Computed values

According to r2SCAN+rVV10, a zinc-blende aluminium phosphide(110) slab (F-43m) (slab thickness = 15.6 Å) has an E_vac − E_CBM of 4.46 eV. According to PBEsol, copper has an a of 3.578 Å, a crystal density of 9.213 g/cm3, a ⟨dNN⟩ of 2.530 Å and a minimum nearest-neighbour distance of 2.530 Å. Measurements on it find a = 3.61 Å (cubic) and a density of 8.93 g/cm³ (fcc). According to PET-MAD-S 1.6 (machine-learned potential), ILiNiO6 (P312) has a bulk modulus B of 74 GPa. At the PBEsol level, the (100) surface of tetragonal BaNi2As2 (I4/mmm) (6.1 Å film) shows an electron work function of 3.42 eV.